Calculated properties

r2SCAN+rVV10 run on BaLaTe2 [P6_3/mmc, no. 194] finished: principal component of the electric field gradient at the barium site = -4.33 ×10²¹ V/m², EFG asymmetry (Ba) = 0.00, magnitude of e²qQ/h at the Ba site = 24.7 MHz, highest-frequency Ba NQR line = 12.3 MHz, principal component of the electric field gradient at the lanthanum site = 0.42 ×10²¹ V/m², EFG asymmetry (La) = 0.00
r2SCAN meta-GGA run on CsSmP4O12 [P21/c] finished: principal component of the electric field gradient at the cesium site = -6.81 ×10²¹ V/m², EFG asymmetry (Cs) = 0.22, magnitude of e²qQ/h at the Cs site = 0.565 MHz, highest-frequency Cs NQR line = 0.120 MHz
r2SCAN meta-GGA run on Rh5Zn4Sn [P4/mmm, no. 123] finished: principal component of the electric field gradient at the tin site = -3.11 ×10²¹ V/m², EFG asymmetry (Sn) = 0.00
r2SCAN meta-GGA run on SrYAgS3 [Cmcm] finished: principal component of the electric field gradient at the silver site = 3.68 ×10²¹ V/m², EFG asymmetry (Ag) = 0.50, principal component of the electric field gradient at the strontium site = -2.02 ×10²¹ V/m², EFG asymmetry (Sr) = 0.96, magnitude of e²qQ/h at the Sr site = 14.9 MHz, highest-frequency Sr NQR line = 2.29 MHz